Calculated properties

orthorhombic Li₂GeSe₂S in Cmc2₁ | HSE | theoretical least direct gap: 2.95 eV | theoretical band gap with spin-orbit coupling: 2.74 eV
triclinic Na₃SbO in P-1, start: r²SCAN | GW (G₀W₀@r2SCAN) | theoretical band gap: 1.54 eV
SbAsSeS2 in P21/c | r²SCAN | electronic permittivity by r2SCAN: 7.88
TiTa2O7 in P-1 | HSE | theoretical band gap: 4.03 eV